compound	symmetry	case	functional	remark	mean nearest-neighbor separation [Å]	extent of the slab's atomic coordinates along the surface normal [Å]	minimum atomic pair distance r_min [Å]
γ-MoC	P-6m2	(11-20) surface, 7.2 Å film	DFT (PBEsol)	-	2.101	5.596	2.022
Ti-Cr-Fe-Ni compound Ti4CrFe2Ni	R3m	(11-20) surface plane, 10.6 Å film	DFT (PBE)	doubtful	2.493	8.514	2.368
AgCdSb (silver cadmium antimonide)	F-43m	(110) surface plane, 9.3 Å film	DFT (PBEsol)	-	2.802	6.946	2.744
rock-salt LuSe	Fm-3m	(110) surface, 15.9 Å film	DFT (PBE)	-	2.787	14.22	2.729